According to PBE0-D3(BJ)/SMD//B3LYP-D4, H₃PO₄ attack on a Si(OH)₂F-OSi(OH)₃ cluster representing SiO₂ with Si–O bond rupture in aqueous medium (no extra explicit H2O, [etchant] = 1 M, alternative associative pathway, not the lowest found) (remark: this method missed its lab check) has a free energy of activation ΔG_act (25 °C, max. rise from reactants or any prior minimum) of 67.4 kJ/mol.
According to rev-vdW-DF2, the band of the symmetric C-H stretch of CH3 bonded to N (one mode per cell) at the reacting site after the step NMe2* → NMe* + CH3* (earlier: NMe2 is adsorbed alone) on pristine Mo(110) (1.1 nm² surface cell) (remark: such values missed their lab check in r2SCAN+rVV10; the product may have lower forms) has a harmonic normal-mode frequency of 2892 cm-1.
At the LDA level, wurtzite GaN alloyed with Be and Zr at 25% and 25% of the cation sites, respectively (zero stress, single Ga₂₄Be₁₂Zr₁₂N₄₈ SQS, monodomain state) (remark: the same calculation in r2SCAN+rVV10 missed its lab check) shows a d33 of 10.5 pm/V, a d31 of -4.4 pm/V, a d15 of -2.4 pm/V and a d33,f of a substrate-clamped film along the c axis of 6.38 pm/V.
At the r2SCAN with half a core hole level, an O atom (neighbours Ga at 1.80 Å (which has 4 O), Ga at 1.91 Å (5 O), In at 2.18 Å (5 O); 1.93 Å from the defect) at an O vacancy (charge +2; the missing O was bonded to 1 In, 2 Ga and 1 Zn; nearest metals Ga at 2.1 Å, In at 2.2 Å, Ga at 2.3 Å, Zn at 2.4 Å and Ga at 3.6 Å) in amorphous InGaZnO4 (cooled at 270 K/ps) (1 eV broadening, energy scale calibrated to ZnO's measured peak) (remark: such values missed their lab check; a learned potential made the glass) shows an O K-edge onset energy (σ = 0.25 Mb) of 532.40 eV, an absorption-weighted mean photon energy ⟨E⟩ at the O K edge from 528 to 548 eV of 538.67 eV and a position of the only O K-edge absorption peak of 535.9 eV.
At the r²SCAN level, monoclinic (P21/c) Hf0.5Zr0.5O2 with Sr on 3.12% of the cation sites and compensating vacancies on 1.56% of the O sites (clamped to the polar phase's (001) plane at -2% biaxial strain, in its own lowest orientation, one quasi-random Zr16Hf15SrO63 cell) (remark: not checked against measurements) shows a ΔE vs. polar Pca21 film of -30.3 meV per formula unit.
At the r2SCAN on r2SCAN+rVV10 geometries level, a C atom (in C6MoO6; bonded to O and Mo; one of 2 alike) of reacted Mo(CO)6 (split into C5MoO5 (on Ta) and CO (on Ta)) on bare θ-TaN(0001), ending in Ta (θ = 1.12 nm⁻²) (remark: the surface is metastable, as it has a lower form; other products may be lower) shows a net Bader charge of the carbon atom in the ground state of 0.87 e, a Bader charge on core-ionised C, counting the hole's positive charge of 0.20 e, an increase in the adsorbate's Bader electron population with the core hole (an overestimate of the charge transfer) of 0.95 and a CLS_max − CLS_min for C 1s over like atoms (initial state) of 0.12 eV.
According to LAK + Landauer transport, Mg solute at the fcc Ir Σ7 (321)[-111] STGB (replacing Ir, 1.21 solute atoms per nm²) (remark: the same calculation in r2SCAN missed its lab check on pure metals' clean boundaries; may not be converged) has a solute-induced increase in specific grain boundary resistance of 0.031 fΩ m², a specific resistance of 0.848 fΩ m², a mean reflection coefficient for electrons of 62.6 % and a G/A (Landauer) of 0.7378 ×10¹⁵ S/m².
According to r2SCAN on r2SCAN+rVV10 geometries, an O atom (in CH3O3Zn; bonded to 2 O) of the adsorbed product of the step O-ZnMe* + O3 → O-Zn(OOOMe)* (earlier: ZnMe2 binds at O-H and loses Me as CH4) on α-cristobalite SiO₂(101) surface with 4.9 single silanol groups per nm² (θ = 0.61 nm⁻²) (remark: the product may have lower forms) has a net Bader charge of the oxygen atom in the ground state of -0.07 e.
According to HSE06 ΔSCF, a Si atom (bonded to 1 P at 2.29 Å and 3 Si at 2.35 to 2.40 Å; bonded to the added P; 1.8 Å into the Si0.5Ge0.5 from the Si0.5Ge0.5/SiO2 interface at the channel's upper face) at a Si dangling bond (backed by one Ge, one O and one Si) with P in place of the Si (charge 0; 0.5 Å into the Si0.5Ge0.5 from the Si0.5Ge0.5/SiO2 interface at the channel's upper face) in a stack of Si₀.₅Ge₀.₅(001) channel strained to Si with HfO₂/SiO₂ as gate dielectric (remark: atoms' shifts narrowly missed their lab check; one small model of the interface; the alloy is an ordered stand-in; the frozen core made Si's shifts 12% too large in test molecules) has a Si 2p BE shift (reference: mean line position inside defect-free Si₀.₅Ge₀.₅) of 0.08 eV.
According to r²SCAN, an O atom (bonded to 1 In and 3 Zn at 1.90 to 2.38 Å) in amorphous indium gallium zinc oxide with an atomic ratio of In:Ga:Zn = 5:1:6 (defect-free, melt-quenched sample 7) (remark: such values missed their lab check; a learned potential made the glass) has an electric quadrupole coupling constant C_Q of the O-17 nucleus of -2.65 MHz and an EFG asymmetry parameter η of 0.26.
According to TASK on r2SCAN geometries, GaSb:Ge (F-43m, [Ge] = 1.1×10²¹ cm⁻³, 6.25% of the Ga sublattice) (periodically arranged neutral impurities, cell dimensions from r2SCAN+rVV10 for the undoped crystal, no spin-orbit interaction) (remark: not checked against measurements) has an EV(doped) − EV(undoped) with the host cores aligned of -0.063 eV, an unfolded spectral weight of the valence band maximum of 99 %, a proportion of the VBM wavefunction residing on Ge of 1.1 %, a CBM shift upon doping, with host-core alignment of -0.313 eV, a spectral weight retained by the conduction band edge of 80 % and a proportion of the CBM wavefunction residing on Ge of 9.2 %.
According to rev-vdW-DF2, outward H diffusion at the Ni-terminated (100) surface of δ-Ni₂Si (lattice setting b < a < c, most weakly held atom of the H overlayer at 9.6 × 10¹⁴ atoms/cm² (5 per cell), the remaining atoms left on the surface, initial state the most stable site at depth 2.15–4.3 Å, final state the most stable site at depth ≤ 2.15 Å) (remark: not checked against measurements; not the effective barrier, as the route passes a lower minimum that would trap the atom) has a saddle-point energy relative to the initial site, ZPE not included of 0.37 eV.